Simulation summary

[PBE] GeMg₆SiSn in No. 44, +1.6% (010) biaxial strain: distance from germanium to the furthest atom in its first coordination sphere = 2.838 Å, (010) out-of-plane strain = -0.808 %
[PBE] ordered NiGe₀.₂₅Si₀.₇₅ in No. 6, [100] axis strained uniaxially by +1%: distance from germanium to the furthest atom in its first coordination sphere = 2.750 Å, avg. transverse strain ε_T = -0.308 %
[PBEsol] Ba₂F₁₂GePb in No. 12, [010] axis strained uniaxially by -4.5%: distance from germanium to the furthest atom in its first coordination sphere = 1.820 Å, avg. transverse strain ε_T = 2.206 %
[PBE] ordered Ge₀.₅Si₀.₅O₂ in No. 13, -1% (001) biaxial strain: distance from germanium to the furthest atom in its first coordination sphere = 1.956 Å, (001) out-of-plane strain = 0.606 %